DFT results

compound & symmetry & case & functional & remark & result \\
\hline
Si(110) slab with H atoms on the remaining surface sites & - & band of the bend of SiH bonded to three Si (mixed with the bend of H bonded to Ge and Si; 2 modes per cell) at the reacting site after the step GeH3* → GeH* + H2(g) (at two bonded surface atoms (Si-GeH3 and Si-H)), 1.3 nm² supercell & r2SCAN+rVV10 & the product may have lower forms & harmonic vibrational frequency (intensity-weighted average) 630 cm-1; harmonic freq. (deuterated, H → D) 455 cm-1 \\
β-Si$_{3}$N$_{4}$ & - & C$_\text{Si}$-P$_\text{Si}$ pair, charge 0, C1 symmetry, local vibrational mode: the 3rd highest of 4, mostly of atoms other than the defect's P and C, in a phonon gap & RPBE at r2SCAN's lattice & its lab check passed, but had no case like this & harmonic wavenumber 816 cm-1 \\
polar orthorhombic HfO$_{2}$ & Pca2$_{1}$ & H$_\text{i}$-O$_\text{i}$ pair, charge +1, at a 3-fold site of O, C1 symmetry, local vibrational mode: the 2nd highest of 4, mainly a stretch of O-O & RPBE at r2SCAN's lattice & its lab check passed, but had no case like this; the structure may be metastable in r2SCAN & harmonic wavenumber 937 cm-1 \\
4H-SiC & - & B$_\text{Si}$-F$_\text{C}$ pair, 4H polytype, charge +2, Cs symmetry, local vibrational mode: the 2nd highest of 2, mostly of atoms other than the defect's B and F, in a phonon gap & DFT-r2SCAN & its lab check passed, but had no case like this & harmonic wavenumber 683 cm-1; harmonic local-mode frequency with boron-10 substituted for the defect's boron-11 atom 684 cm-1 \\